First-principles data

With r2SCAN+rVV10, we obtain for NaMgAlIrO6 [No. 146] a rigidity modulus of 96 GPa and a modulus of elasticity in tension of 246 GPa.

With a learned potential, in random cells that it relaxed and DFT didn't, we obtain for MgHg7Te8 [No. 216] (pair: Hg Mg) a chemical ordering energy from an ML potential on its own optimized structures, without DFT reoptimization of -1 meV/atom.

Calculations on CaMgCo2N2 [No. 115] with PBEsol yield a magnetization M of 0.0 μB/atom.

Calculations on YInTe3 [No. 8] with r2SCAN+rVV10 yield a magnetization M of 0.0 μB/atom.

With r2SCAN+rVV10, we obtain for ScAlMo2Sb2O12 [No. 65] a ΔHf of -2.4 eV atom⁻¹.

With HSE06, we obtain for Lu2ScCr6N9 [No. 148] a largest local moment of 2.50 μB, a Js of 0.00 T and a magnetic energy difference ΔE = E_other − EFM (lowest-energy other order) of -154 meV per magnetic atom.

Calculations on CaTi5Ag [No. 160] with r²SCAN (remark: the magnetic order is undecided) yield a magnetization M of 0.4 μB/atom.

With r²SCAN, we obtain for Fe3Co4Al [No. 127] a rigidity modulus of 121 GPa and a modulus of elasticity in tension of 304 GPa.

With r2SCAN+U, we obtain for ZnCo3Fe7GeO16 [P1] a mean atomic volume of 11 Å3/atom.

Calculations on Zn3Si7P6 [No. 217] with LAK yield a magnetization M of 0.0 μB/atom.

With r²SCAN, we obtain for ZrCoPd2 [No. 225] a D_calc of 9.42 g cm⁻³, a ΔE vs. competing phases of 297 meV/atom, an energy of cohesion of 4.99 eV atom⁻¹ and an electronic density of states at the Fermi level N(EF) of 0.75 per eV per atom.

With r²SCAN, we obtain for Ga3MoO6 [No. 206] a D_calc of 6.33 g cm⁻³, a ΔE vs. competing phases of 103 meV/atom and an energy of cohesion of 5.06 eV atom⁻¹.